low-density amorphous InGaZnO4 (5.24 g/cm³), nearest metal to an H on metal at interstitial H (charge -1) / HSE06 on r²SCAN geometries (remark: such values missed their lab check; a learned potential made the glass; most sites probably have a lower form) / average absolute value of e²qQ/h (C_Q) for ⁷¹Ga at 10 such sites occupied by gallium 26.4 MHz / lower end of the range of unsigned ⁷¹Ga quadrupole couplings C_Q at 10 such gallium sites 7.7 MHz / upper end of the range of unsigned ⁷¹Ga quadrupole couplings C_Q at 10 such gallium sites 47.8 MHz / site-to-site variation (1σ) in the magnitude of the ⁷¹Ga nuclear quadrupole coupling constant C_Q among 10 gallium sites 12.6 MHz / size of the quadrupole coupling C_Q of ⁷¹Ga (mean over the 5 sites where it's bonded to 3 O and 1 H) 27.9 MHz / size of the quadrupole coupling C_Q of ⁷¹Ga (mean over the 5 sites where it's bonded to 4 O and 1 H) 24.9 MHz
reaction Ru(dmpd)* → Ru(CH3C(CH)CHC(CH2)CH3)* + H* on Ru(0001), dmpd: 2,4-dimethylpentadienyl / optB88-vdW//rev-vdW-DF2 (remark: this method puts whole depositions too far uphill) / ΔE_rxn (species adsorbed separately) -0.30 eV
low quartz (SiO2), Ga dopant on a Si site, charge +1, spin 1, about C1 symmetry, nucleus: O with 2 Si at 1.59 to 1.64 Å, 2.48 Å from the atom with the most spin / r²SCAN on HSE06 geometries (remark: HSE06, which gave the structure, may spread the hole too far; the sign means little, as η is near 1) / ¹⁷O quadrupole coupling constant -4.51 MHz
Si, substitutional Co atom, charge state +1, free-carrier scattering neglected, defect concentration 1 × 10²⁰ cm⁻³ / HSE06 (partly with r²SCAN force constants) + T-matrix and Boltzmann transport (remark: the same calculation in r2SCAN missed its lab check on dopants that give free carriers; from a small supercell, whose images affect the defect strongly) / phonon thermal conductivity k_ph at 300 K for a Casimir length of 20 nm 13.3 W/m·K / phonon thermal conductivity k_ph at 300 K for a Casimir length of 100 nm 25.9 W/m·K / phonon thermal conductivity k_ph at 300 K for a Casimir length of 1000 nm 44.3 W/m·K
clean Mo(110), reaction [C4H4N]* + MoCl5 → Cl* + [C4H4N]MoCl4* at a full inhibitor layer of pyrrole (bound by pyrrole → C4H4N* + ½ H2; 4.6 per nm²), 1.54 nm² periodic slab, gas held at 10 Pa / transition-state theory on optB88-vdW//r²SCAN+rVV10 (remark: not checked against measurements; an unconfirmed saddle; each molecule is taken to wait as the bound ion; the adsorbed precursor is ionized, so this holds only at about one per cell; the product can fall back, so it assumes a further step that takes 1 s; with estimated vibrations) / log10 of the net turnover frequency in s⁻¹ at 250 °C, neglecting competing reactions -7.0 / log10 of the net turnover frequency in s⁻¹ at 400 °C, neglecting competing reactions -5.7 / log10 of the net turnover frequency in s⁻¹ at 550 °C, neglecting competing reactions -5.8
isolated slab with 6 metal-atom layers built from bulk ferroelectric Pca21 HfO2 in the (100) orientation, polar c direction, ε_∥ = +3% (biaxial), both faces bare / r²SCAN on r²SCAN+rVV10 geometries (remark: not checked against measurements; it may have no barrier to the lower form; only metastable) / specific surface energy (mean of both faces, relative to the equally strained crystal) 1.57 J/m^2 / E − E_bulk(monoclinic P21/c, unstrained) 572.0 meV per cation / unsigned vacuum potential jump ΔV_vac between opposite faces 0.00 eV